Simulation summary

At the r2SCAN+rVV10 level, C15H20N2O [Cc] shows a heat of formation of -0.1 eV/atom.
At the r2SCAN+rVV10 level, TlYIn₂I₆ [R3] shows a heat of formation of -0.9 eV/atom.
According to r2SCAN meta-GGA, K₂Al₂O(OH)₆ [Aea2] has a heat of formation of -1.9 eV/atom.
At the r2SCAN+rVV10 level, C16H11OCl [P1] shows a heat of formation of -0.1 eV/atom.
According to r2SCAN+U, Gd₂MgCoO₆ [R3̄] has a heat of formation of -2.8 eV/atom.
At the r2SCAN meta-GGA level, FrNa₂Cu₃P₂ [R3̄m] shows a heat of formation of -0.4 eV/atom.
According to r2SCAN meta-GGA, W₄Mo₅Cr [P4/mmm] has a heat of formation of 0.1 eV/atom.
According to r2SCAN meta-GGA, Y₆Co₂Al [Immm] has a heat of formation of -0.2 eV/atom.
According to r2SCAN meta-GGA, Sr₂MgPd₃Al₄ [P4̄m2] has a heat of formation of -0.6 eV/atom.
According to r2SCAN meta-GGA, Sc₄Ag [C2/m] has a heat of formation of -0.1 eV/atom.
According to r2SCAN meta-GGA, Ag₈Ge [I4/mmm] has a heat of formation of 0.1 eV/atom.
At the r2SCAN+rVV10 level, Li₂In₂GeSe₆ [Cc] shows a heat of formation of -0.8 eV/atom.